Simulation summary

r²SCAN on r²SCAN+rVV10 geometries predicts that a surface F atom (bonded to Si of the adsorbate; 2.2 Å above the adsorbate-free surface's top heavy atom) beside reacted SiH2 (turned into FH2Si (with F from the slab, on Al)) on fluorinated α-Al$_2$O$_3$(0001) surface with 15.3 bridging F atoms per nm² (surface coverage 0.73 nm⁻²) (remark: other products may be lower) has a Bader charge of F (ground state) of -0.85 e and a Bader charge of F (with the core hole, counting its charge) of -0.02 e.

LAK on r²SCAN geometries gives an O atom (neighbours Ga at 1.89 Å (which has 4 O), Ga at 1.94 Å (4 O), Zn at 2.05 Å (5 O), Ga at 2.26 Å (5 O); 3.7 Å from the defect) at an O vacancy holding one H (charge +1; as H on metal; the missing O was bonded to 2 Ga and 2 Zn; nearest metals Zn at 1.6 Å, Zn at 1.9 Å, Ga at 3.1 Å, Zn at 3.1 Å and Ga at 3.2 Å) in a-GaZnO (Ga:Zn = 1:1) (remark: such values missed their lab check; a learned potential made the glass; includes a lasting rearrangement of the glass) a quadrupole coupling C_Q of ¹⁷O of -3.70 MHz and a field-gradient asymmetry η of 0.32.

r²SCAN+rVV10 gives the etch step (*Si)3SiF + H2O2(g) → (*Si)2SiF(OH) + *Si(OH) (H2O2 breaking the Si-Si back bond) on Si(111) with a full layer of H, one on each top Si atom (surface area of 1.15 nm² per cell) a zero-point correction to the reaction energy (from the separated reactants to the product) of 0.08 eV.

HSE06 on r²SCAN geometries predicts that an O atom (bonded to 4 Zn at 1.90 to 2.05 Å) in a-InZnO (In:Zn = 1:3) (quenched, defect-free, sample ID 4) (remark: such values missed their lab check; a learned potential made the glass) has a quadrupole coupling C_Q of ¹⁷O of 1.72 MHz.

r²SCAN+rVV10 predicts that a t-Hf$_{0.5}$Zr$_{0.5}$O$_2$ (110) slab in vacuum (P42/nmc, 6 cation layers) (hkl for a 3.6 × 3.6 × 5.2 Å cell, Hf/Zr planes alternating, 1 × (O → NH) per face per 26 Å²) (remark: the same calculation in HSE06 missed its lab check; it may have no barrier to the lower form; sensitive to the arrangement of H; only metastable; the k-mesh can miss a band edge) has an ionisation energy (from the bulk band edge, mean of both faces) of 7.03 eV.

ωB97M-V//r²SCAN+rVV10 gives the etch reaction LiF(s) + NMe3(g) → LiF(NMe3)(g) of LiF(s) (Fm-3m) (remark: only r2SCAN+rVV10 has a lab check's verdict) an overall reaction energy per atom removed of 2.05 eV.

LAK on r²SCAN geometries gives a Ga atom (bonded to 4 O at 1.81 to 1.86 Å) (the 2nd highest in coupling of 3 such) in low-density amorphous structure of InGaZnO$_4$ at 5.53 grams per cubic centimetre (quenched, defect-free, sample ID 1) (remark: such values missed their lab check; a learned potential made the glass) a quadrupole coupling C_Q of ⁷¹Ga of 12.6 MHz.

HSE06 on r²SCAN geometries gives an O atom (bonded to 3 In and 1 Zn at 2.12 to 2.37 Å) in amorphous In-Ga-Zn oxide (In:Ga:Zn = 2:1:1) (defect-free, quenched sample 5) (remark: such values missed their lab check; a learned potential made the glass) a quadrupole coupling C_Q of ¹⁷O of -3.33 MHz.

TASK on r²SCAN+rVV10 geometries gives 2H-WSe$_2$:Nb (P63/mmc, [Nb] = 6.7×10²⁰ cm⁻³, 4.17% of W sites) (bulk layered host at its undoped r2SCAN+rVV10 lattice constants, regularly spaced neutral dopants, without spin-orbit effects) (remark: not checked against measurements; the sampled k-points may miss some valleys) a Fermi level below the valence band edge (undoped host with as many holes in jellium) of 0.300 eV.

CCSD(T)//ωB97X-D3(BJ) gives the gas-phase ion-pair formation e⁻ + LaCl2(OMe) → LaCl(OMe)⁺ + Cl⁻ + e⁻ (remark: not checked against measurements) a thermochemical threshold energy at 0 K of 7.05 eV.

r²SCAN+rVV10 predicts that Si0.5Ge0.5(100)-(2×1), with one H on each dimer atom, after adsorbing 3.3 HCl per nm² (1.23 nm² cell) (remark: a rebuilt layer, which a real surface needn't reach; from a provisional projection; one random arrangement of the alloy) has a mean ICOHP of the intact back bonds to Ge before the modification (lifted surface Si bonded to 3 Cl of the added atoms) of -4.98 eV and a mean ICOHP of the intact back bonds to Ge after the modification (lifted surface Si bonded to 3 Cl of the added atoms) of -5.51 eV.

HSE06 on r²SCAN geometries predicts that an O atom (bonded to 2 In and 1 Ga; 3.45 Å from the defect) at interstitial H (charge +1; as a hydroxyl; nearest metals Zn at 2.3 Å, Zn at 2.5 Å, Zn at 2.5 Å, In at 2.6 Å and Ga at 2.7 Å) in amorphous In-Ga-Zn-O (In:Ga:Zn = 1:1:4) (remark: such values missed their lab check; a learned potential made the glass) has a quadrupole coupling C_Q of ¹⁷O of 4.71 MHz.